Simulation summary

formula & space group & functional & result \\
\hline
Zn2Ga3Al & Cmmm & r²SCAN & electrons per atom (filled shells, Zn 3d) 10; band centre from the Fermi level (filled shells, Zn 3d) -7.82 eV; electrons per atom (filled shells, Ga 4s) 1.2; band centre from the Fermi level (filled shells, Ga 4s) -5.94 eV; electrons per atom (filled shells, Ga 4p) 2.2; band centre from the Fermi level (filled shells, Ga 4p) -4.52 eV \\
Y2Ni2SiC & Immm & r²SCAN & plasma frequency 3.60 eV; rms Fermi velocity 3.33 ×10⁵ m/s; resistivity times mean free path 15.1 ×10⁻¹⁶ Ω m²; lowest plasma frequency 1.96 eV; highest plasma frequency 5.01 eV; resistivity times mean free path along best axis 8.29 ×10⁻¹⁶ Ω m² \\
orthorhombic FrAlBr4 & Pnma, #62 & r2SCAN+rVV10 & energy above hull 0.0 meV/atom; density 4.22 g/cm³; formation energy with spin-orbit coupling -1.607 eV/atom \\
monoclinic RbTlHgBr4 & P21/m, #11 & r2SCAN+rVV10 shifted to the HSE06 gap & refractive index at 589 nm (along b) 1.99; refractive index at 589 nm (at 31° from a) 2.08; refractive index at 589 nm (at 12° from c) 2.14 \\